low-density a-InGaZnO4 (ρ = 4.75 g/cm³), In atom (bonded to 5 O; 3.60 Å from the defect) at an O vacancy (charge 0; the missing O was bonded to 2 Ga and 1 Zn; nearest metals Ga at 2.1 Å, Ga at 2.4 Å, Zn at 2.6 Å, In at 3.6 Å and In at 3.6 Å) by LAK on r2SCAN geometries (remark: such values missed their lab check, which had only other elements; a learned potential made the glass) → nuclear quadrupole interaction constant C_Q(¹¹⁵In) 280 MHz